Within PBE0-D3(BJ)//ωB97X-D3(BJ), an intermediate of the gas-phase insertion MoOCl3 + SiH2 → MoO(SiH2Cl)Cl2 (doublet, with both the old and the new bonds) (remark: not checked against measurements) is found to have an enthalpy relative to the separated reactants at 298 K of -234.8 kJ/mol.
the encounter complex for gas-phase conversion of TaI5 and BH3 into TaHI4 and BH2I by ligand exchange (S = 0) was studied in PBE0-D3(BJ)//ωB97X-D3(BJ) (remark: not checked against measurements), where its enthalpy relative to the separated reactants at 298 K equals -39.4 kJ/mol.
the reactant complex of the gas-phase reaction Ru(tmm)(CO)2 + Si(NH2)(OSiH3)3 → RuH(NHSi(OSiH3)3)(tmm)(CO)2 (singlet; second reactant: a molecular model of an amino group on oxide; surface modeled: silicon oxynitride; tmm: trimethylenemethane) was studied in r2SCAN-D4//ωB97X-D3(BJ) (remark: not checked against measurements), where its enthalpy relative to the separated reactants at 298 K equals -116.6 kJ/mol.
the reactant complex of the gas-phase oxidative addition Ru(Me-amd)2(CO) + NH3 → RuH(Me-amd)2(NH2)(CO) (singlet; Me-amd: N,N'-dimethylacetamidinate) was studied in r2SCAN-D4//ωB97X-D3(BJ) (remark: not checked against measurements), where its enthalpy relative to the separated reactants at 298 K equals -98.2 kJ/mol.
the reactant complex of the gas-phase ligand exchange Al(CH3CH(CH3)O)(CH3)2 + Zn(C2H5)2 → Al(C2H5)(CH3)2 + Zn(CH3CH(CH3)O)(C2H5) (singlet) was studied in PW6B95-D3(BJ)//ωB97X-D3(BJ) (remark: not checked against measurements), where its enthalpy relative to the separated reactants at 298 K equals -54.4 kJ/mol.
the reactant-side complex in the gas-phase protolytic ligand exchange Al(CH3)3 + HN(CH3)2 → Al(N(CH3)2)(CH3)2 + CH4 (S = 0) was studied in PBE0-D3(BJ)//ωB97X-D3(BJ) (remark: not checked against measurements), where its enthalpy relative to the separated reactants at 298 K equals -115.2 kJ/mol.
Within ωB97M-V//ωB97X-D3(BJ) (ωB97X-V for some structures), the reactant complex of the gas-phase reaction Ru(cymene) + Si(NH2)4 → RuH(NHSi(NH2)3)(cymene) (triplet; second reactant: a molecular model of an amino group; surface modeled: silicon nitride; cymene: p-cymene) (remark: not checked against measurements) is found to have an enthalpy relative to the separated reactants at 298 K of -110.3 kJ/mol.
Within PBE0-D3(BJ)//ωB97X-D3(BJ), the product complex for the gas-phase ligand-exchange reaction IrCl(CO)3 + Al(CH3)3 → Ir(CH3)(CO)3 + Al(CH3)2Cl (S = 0) (remark: not checked against measurements) is found to have an enthalpy relative to the separated reactants at 298 K of -123.9 kJ/mol.